{"formula": "Mg₅PdIn₂", "sg": "I4/mmm", "xc": "HSE12s", "remark": "doubtful: it includes the strain energy of another functional's geometry", "mixing enthalpy with respect to Pm-3m Pd₃In and Pm-3m Mg₃In [meV/atom]": -50.43}
{"formula": "Al₆N₂P₃As", "sg": "Cm", "case": "Zn dopant on an Al site (site 6 of 6), site fraction 1/18", "xc": "r2SCAN+rVV10", "substitution energy E_sub [eV]": 1.48}
{"formula": "Au₄Cu(001) slab", "sg": "I4/mmm", "case": "film 9.7 angstroms in thickness", "xc": "PBEsol", "electronic density of states near the Fermi level (within about 0.2 eV) [states/eV per atom]": 0.269}
{"formula": "CsRb₃Pd₂H₈", "sg": "P-4", "xc": "r2SCAN", "incompressibility [GPa]": 14}
{"formula": "Au₅GaSn₄", "sg": "P1", "case": "neutral missing Au atom (site 4 of 5), 30-atom host supercell", "xc": "HSE06", "electronic density of states near the Fermi level (within about 0.4 eV) [states/eV per atom]": 0.345}
{"formula": "TiWRu₃Co₃", "sg": "P-4m2", "xc": "r2SCAN", "electronic density of states near the Fermi level (within about 0.4 eV) [states/eV per atom]": 1.023}
{"formula": "Rh₂Cu₂Zn₃", "sg": "R-3m", "xc": "HSE03", "incompressibility [GPa]": 144}
{"formula": "L12 Fe3Ni", "sg": "Pm-3m", "xc": "EAM (force field)", "average volume per atom [A^3/atom]": 10.6}
{"formula": "KAlS2", "sg": "C2", "xc": "DD-RSH-CAM", "calculated largest eigenvalue gap in the neighborhood of the Fermi level [eV]": 5.998, "calculated HOMO-LUMO energy gap ΔEHL [eV]": 5.998}
{"formula": "TaRuCuPt3", "sg": "R3m", "xc": "MACE-MPA-0 (machine-learned potential)", "average volume per atom [A^3/atom]": 15.4}
{"formula": "Y₂Ni₂Sn(100) slab", "sg": "P4/mbm", "case": "film 10.9 angstroms in thickness", "xc": "WC", "calculated band gap Eg [eV]": 0.00}
{"formula": "YCu4", "sg": "I4/mmm", "case": "(001) surface, 8.9 Å film", "xc": "r2SCAN", "vacuum work function [eV]": 3.48}
{"formula": "ScOBr", "sg": "Pmmn", "case": "sheet, 3 layers", "xc": "rVV10", "effective mass of electrons [m0]": 1.13}
{"formula": "ZrFe2Sn", "sg": "Fm-3m", "xc": "HSE06", "energy at which optical absorption first reaches 10 per micrometre [eV]": 2.440, "n(589 nm)": 4.948, "n(193 nm)": 1.755, "imaginary refractive index (193 nm)": 2.355}
{"formula": "Hg₂SeS", "sg": "Cm", "xc": "LDA", "average volume per atom [A^3/atom]": 26.4}
{"formula": "IrIn₆", "sg": "P4/mmm", "case": "Mg dopant on an In site (site 1 of 3), site fraction 1/24", "xc": "PET-MAD-S 1.6 (machine-learned potential)", "substitution energy E_sub [eV]": -0.36}